DFT results

* Tl₈YBi₇O₁₆ (P2): r2SCAN K0 18 GPa
* spinel zinc thioindate, bands: hse06, direction: fastest, kelvin: 300, field: 26, length: 50: ensemble Monte Carlo (on r²SCAN's valleys corrected by HSE06) transient electron drift velocity averaged over the initial 50 nm at 26 kV/cm 0.92 10⁷ cm/s, electron drift mobility in the field direction from Monte Carlo simulation 550 cm2/V·s